PBEsol on r²SCAN geometries run on added Ti atom in a-HfO2, in the 0 charge state, mean over the most stable site of each cell (remark: not checked against measurements; a learned potential made the glass; an electronic state is unsure; the glass settled further in some cells; this method may prefer other sites) finished: solution energy (against bulk Ti) = 0.47 eV, solution energy (against a free Ti atom) = -5.36 eV
optB86b-vdW on r²SCAN geometries run on ZrN [Fm-3m], Mg on Zr's site, rich limits set by the pure elements or spontaneous vacancies, ignoring other compounds (remark: not checked against measurements) finished: solution energy (Zr-rich, Mg from bulk Mg) = 1.01 eV, solution energy (N-rich, Mg from bulk Mg) = -1.81 eV